DFT results

Within DFT-r2SCAN, the (01-18) surface plane of CdAlSbSe (R3m) is found to have a specific surface energy of 0.52 J/m2. Sr3Al2P4 (C2/c) was studied in r2SCAN+rVV10, where its modulus of rigidity (G) equals 34 GPa and its modulus of elasticity in tension equals 86 GPa. Within RPBE, the (001) surface plane of Ho2Ni2Al (Immm) is found to have a DFT (RPBE) adsorption energy for N* of -1.04 eV. Within DFT-r2SCAN, the (101) surface of CaPtAl6 (P4/mmm) is found to have a work function of 3.70 eV. Within DFT-r2SCAN, the (105) surface plane of SrAg2Au (I4/mmm) is found to have a work function of 3.04 eV. Within r2SCAN+rVV10, the (110) surface plane of Na2SbBr5 (C2) is found to have a specific surface energy of 0.18 J/m2. FeCo3Ni3 (R3m) was studied in DFT-r2SCAN, where its bulk elastic modulus equals 212 GPa. Within DFT-r2SCAN, S at an interstitial site in Gd3AlO6 (Cmc21) is found to have a binding energy (BE) of one additional S atom of -3.06 eV, an effective volume of one added sulfur atom of 21.1 Å3 and a change in total magnetic moment of the cell on adding one S atom of 0.00 Bohr magnetons.